| compound | symmetry | case | method | remark | result |
|---|---|---|---|---|---|
| β-silicon nitride | - | nearest-neighbor Mg_Si–Mg_Si pair, charge -2, atom: Mg with 4 N at 1.92 to 2.04 Å, part of the defect | HSE06 ΔSCF on r2SCAN geometries | such values missed their lab check, which had only other elements; the frozen core may make Mg's shifts 10 to 20% too large | core-level Mg 2p binding-energy shift (relative to Mg on Si's site at charge -2) 0.57 eV |
| clean cubic TaN(100) in a distorted geometry | - | surface Ta atom (bonded to 5 N and H; 0.7 Å below the adsorbate-free surface's top heavy atom) beside intact adsorbed Ta(NMe2)5, at a coverage of 0.65/nm² | r2SCAN ΔSCF on r2SCAN+rVV10 geometries | its lab check passed, but had no case like this; the thin slab distorts; the surface is metastable, as it has a lower form; partly dissociated, with a bond stretched by over 18%; the slab is probably too thin, so it may be 0.4 eV off; its calibration, in a metal, may not carry over | core-level Ta 4f7/2 binding energy (from the Fermi level, calibrated to one measured line) 23.96 eV |
| Cl-covered Rh(111) at a coverage of 5.4 Cl atoms/nm², starting from the clean surface | - | reaction 1/2 Cl2(g) → Cl(surface), 0.75 nm² surface cell | RPBE//r2SCAN+rVV10 | r2SCAN+rVV10 missed its lab check; r2SCAN+rVV10's magnetism here may be an artefact | mean reaction energy (from zero up to this coverage) -1.55 eV; mean reaction energy (from 4.0 per nm² up to this coverage) -1.36 eV |
| Mo | Im-3m | Ti-Cl pair (Ti on Mo's site and Cl on Mo's site), 108-site supercell, 4.15 Å apart, on lattice sites 4.46 Å apart, sharing 2 host neighbours | r²SCAN | - | change in the relaxation volume on pairing 0.1 Å³; largest displacement of a host atom 0.08 Å; Bader charge of Ti 1.22 e; shortest Ti-Mo distance 2.74 Å; displacement of Ti off the lattice site 0.01 Å; Bader charge of Cl -0.79 e |
| B1-phase AlN with Be occupying 8.33% and Ge occupying 8.33% of cation sites | - | fully relaxed, single Al40Be4Ge4N48 SQS | LDA | the same calculation in r2SCAN+rVV10 missed its lab check | energy relative to the wurtzite phase 286.1 meV per formula unit |
| surface reaction Si2H6(a) → 2 SiH3(a) on Si-terminated Mo3Si (110) precovered with 7.4 Br per square nanometre | - | surface cell area 1.35 nm² | r2SCAN+rVV10//rev-vdW-DF2 | the same calculation in rev-vdW-DF2 missed its lab check on clean surfaces' barriers; the saddle has no imaginary mode on a rigid slab; the layer rearranges into a higher form than its reference, and a lower one may exist; the saddle is mainly another motion than the bond's breaking; it binds differently on the clean surface; the clean surface's value is doubtful | energy of the transition state less that on the clean surface, both relative to the gas 4.79 eV |
| gaseous MoCp(allyl)(CO)2 | - | name: (allyl)dicarbonyl(cyclopentadienyl)molybdenum | G0W0@ωB97X-D3(BJ)//ωB97X-D3(BJ) | not checked against measurements | binding energy of occupied level 7 (counted from the highest, with levels of like energy grouped) 13.5 eV; binding energy of occupied level 8 (counted from the highest, with levels of like energy grouped) 14.2 eV; binding energy of occupied level 9 (counted from the highest, with levels of like energy grouped) 14.2 eV; binding energy of occupied level 10 (counted from the highest, with levels of like energy grouped) 14.3 eV; binding energy of occupied level 11 (counted from the highest, with levels of like energy grouped) 14.6 eV; binding energy of occupied level 12 (counted from the highest, with levels of like energy grouped) 14.6 eV |
| w-aluminum nitride | - | nearest-neighbor Zr_Al–S_N pair, charge -1, spin 1/2, about C1 symmetry, nucleus: N with 3 Al at 1.81 to 1.86 Å and 1 Zr at 2.13 Å, 2.13 Å from the atom with the most spin | PBEsol on HSE06 geometries | the ground state is unsure | isotropic ¹⁴N hyperfine coupling a -0.52 MHz; axial ¹⁴N hyperfine coupling b (A∥ = a + 2b) 2.12 MHz; quadrupole coupling eQVzz/h of ¹⁴N -0.95 MHz; net spin on the atom (in its Voronoi cell) 0.056 electrons |
| Te-doped In2O3 (Ia-3, 9.5×10²⁰ cm⁻³, 3.12% of In sites substituted) | - | periodic neutral impurity centers of point group 3, first coordination shell of 6 O, pristine r2SCAN lattice vectors, non-SOC calculation | HSE06 on r2SCAN geometries | not checked against measurements; another form is close in energy, and other methods may prefer it | Fermi level above the conduction band edge (undoped host with as many electrons in jellium) 1.230 eV |
| O vacancy near the interface between monoclinic ZrO2(001) and amorphous SiO2, ZrO2 on top | - | site with 1 Si and 1 Zr neighbors in amorphous SiO2, 0.6 Å away from interface 2 | HISS | one site in one model; one charge is only metastable; the same calculation in HSE06 missed its lab check | transition level above valence band of monoclinic ZrO2 (-1/-2) 6.37 eV |
| A-type lanthana | - | Ti_La, charge 0, spin 1/2, about Cs symmetry, nucleus: La with 7 O at 2.34 to 2.77 Å, 3.44 Å from the atom with the most spin | HSE06 | hardly checked against measurements for such a metal; the isotropic part lacks core polarization | principal ¹³⁹La hyperfine value (smallest in size) 27.1 MHz; principal ¹³⁹La hyperfine value (middle in size) 28.9 MHz; principal ¹³⁹La hyperfine value (largest in size) 29.3 MHz |
| the reaction Al(Me-amd)* → Al* + Me-amd* on Al/Cu-terminated η2-CuAl(001) (axes b < c < a) | - | Me-amd: N,N'-dimethylacetamidinate | rev-vdW-DF2 | the barrier may be far too high, as the path may not begin at the reactant's lowest pose; DFT didn't follow the whole path | Al-N distance in the transition state (breaking bond) 2.77 Å; magnitude of the transition state's imaginary frequency (rigid slab) 65 cm-1; net Bader charge on the adsorbate in the transition state -0.51 e; zero-point correction to the forward barrier 0.01 eV |
| gas-phase formation of Hf(CH3S)I3 and HI from HfI4 and CH3SH by protonolysis | - | - | transition-state theory with Eckart tunneling on PBE0-D3(BJ)//ωB97X-D3(BJ) | the same calculation in ωB97M-V missed its lab check on rates | log10 of the rate constant in cm³ molecule⁻¹ s⁻¹ (100 °C, high-pressure limit) -21.4; log10 of the rate constant in cm³ molecule⁻¹ s⁻¹ (200 °C, high-pressure limit) -19.8; log10 of the rate constant in cm³ molecule⁻¹ s⁻¹ (300 °C, high-pressure limit) -18.7; log10 of the rate constant in cm³ molecule⁻¹ s⁻¹ (400 °C, high-pressure limit) -17.9 |
| SiH(GeH3)(OH)-H + OH⁻ (aqueous Si-H cleavage, SiGe cluster model) | - | explicit solvation by 3 further H2O, 1 mol dm⁻³ etchant, associative mechanism as an alternative to the lowest route found | ωB97M-V/SMD//B3LYP-D4 | this method missed its lab check | Gibbs energy barrier at 25 °C (largest rise from the reactants or any minimum reached first) 58.7 kJ/mol |
| cubic boron arsenide | F-43m | H_i, C3v-symmetric defect, net charge -1 | HSE06 at r2SCAN's lattice | - | bond length H-B (at the defect, 64-site cell, one k-point) 1.204 Å |
| ordered Hf0.5Zr0.5O2 | P21 | Er_Hf, alloy with an ordered atomic arrangement | DD-RSH-CAM | - | distance from the Er atom to its nearest neighbour, O (charge +1) 2.11 Å; displacement of the Er atom from the lattice site (charge +1) 0.25 Å; distance from the Er atom to its nearest neighbour, O (charge -1) 2.17 Å; displacement of the Er atom from the lattice site (charge -1) 0.05 Å |
| SiH2I2* scission to SiHI2* + H* on Si-terminated IrSi (011) (axis convention b < a < c) precovered by 19.1 Ir nm⁻² | - | surface cell area 1.57 nm² | RPBE//rev-vdW-DF2 | the saddle has no imaginary mode on a rigid slab; the surface itself rearranges | energy of the transition state relative to the gas-phase reactant -0.19 eV |
| an extra Ir atom in amorphous SiOₓ with x = 1.75 | - | mean over cells' lowest sites | r2SCAN+rVV10 on r2SCAN geometries | not checked against measurements; the glass is a bond-switching model | transition level above valence band (+1/-1) 2.19 eV |
| B1-phase GaN with Li occupying 4.17% and Nb occupying 4.17% of cation sites | - | fully relaxed, single Ga44Li2Nb2N48 SQS | r2SCAN+rVV10 | - | mean Bader charge of Ga 1.75 e; mean Bader charge of Nb 2.50 e; mean Bader charge of Li 0.89 e; mean Bader charge of N -1.75 e |
| amorphous mixed oxide of indium, gallium and zinc in the atomic proportions 1:4:1 | - | O atom (neighbours Zn at 1.93 Å (which has 5 O), Zn at 1.95 Å (4 O), Ga at 2.05 Å (5 O), In at 2.47 Å (4 O); 3.47 Å from the defect) at an O vacancy (charge 0; the missing O was bonded to 1 In, 1 Ga and 1 Zn; nearest metals Ga at 1.5 Å, In at 1.8 Å, Zn at 2.5 Å, Ga at 3.3 Å and Ga at 3.5 Å), convolved with a 1 eV broadening function, energies calibrated on the observed peak of ZnO | r2SCAN with a full core hole | not checked against measurements; a learned potential made the glass | peak cross-section of the O K-edge absorption (1st of 3 peaks) 1.06 Mb; peak cross-section of the O K-edge absorption (2nd of 3 peaks) 0.82 Mb; peak cross-section of the O K-edge absorption (3rd of 3 peaks) 0.42 Mb |
| reaction Ir(hfac)(CO)2* → Ir(CO)2* + hfac* on Ir(111) precovered with 1.2 hfac per nm² | - | 1.61 nm² cell, hfac: hexafluoroacetylacetonate | harmonic transition-state theory on r2SCAN+rVV10//rev-vdW-DF2 | the same calculation in rev-vdW-DF2 missed its lab check on clean surfaces' barriers; the barrier may be too high, as the path starts above the reactants' lowest state; DFT didn't follow the whole path; may be too fast, as any rise to the separated fragments isn't counted | log10 of the forward rate constant in s⁻¹ (200 °C) 1.3; log10 of the forward rate constant in s⁻¹ (300 °C) 3.2; log10 of the forward rate constant in s⁻¹ (400 °C) 4.4; log10 of the reaction probability per collision from the gas (300 °C, if the layer doesn't block it) 0.0 |
| all-amorphous ZrO2-on-Al2O3 stack | - | Zr atom (bonded to 1 H at 2.01 Å and 7 O at 2.08 to 2.48 Å; bonded to the added H; 4.9 Å into the amorphous ZrO2 from the interface) at interstitial H (charge -1; 5.2 Å into the amorphous ZrO2 from the interface) in a stack | r2SCAN ΔSCF on HSE06 geometries | atoms' shifts narrowly missed their lab check; one small model of the interface; includes a wider rearrangement of the stack | core-level Zr 3d binding-energy shift (relative to the same atom without the defect) -0.29 eV |
| amorphous mixed oxide of indium, gallium and zinc in the atomic proportions 4:2:3 | - | O atom (neighbours Ga at 1.97 Å (which has 6 O), In at 2.09 Å (4 O), In at 2.09 Å (5 O); 3.55 Å from the defect) at an O vacancy holding one H (charge -1; as H on metal; the missing O was bonded to 1 In, 1 Ga and 2 Zn; nearest metals Ga at 1.7 Å, Zn at 1.9 Å, Zn at 1.9 Å, In at 2.6 Å and Ga at 3.2 Å) | r2SCAN ΔSCF | not checked against measurements; a learned potential made the glass; metals trap two of the electrons, and in HSE06 such forms are almost never as stable as charge +1; without the cell's charged background, about 0.2 eV higher per unit of positive charge | core-level O 1s binding-energy shift (relative to its element's mean in the defect-free film) -0.37 eV |
| diamond-cubic germanium | Fd-3m | Ta_Ge, at the measured lattice, charge -1, spin 1, about Td symmetry, nucleus: Ge with 3 Ge at 2.44 Å and 1 Ta at 2.52 Å, 2.52 Å from the atom with the most spin, mean of 4 alike | HSE06 | the isotropic part lacks core polarization | isotropic ⁷³Ge hyperfine coupling a 16.0 MHz; axial ⁷³Ge hyperfine coupling b (A∥ = a + 2b) 0.33 MHz |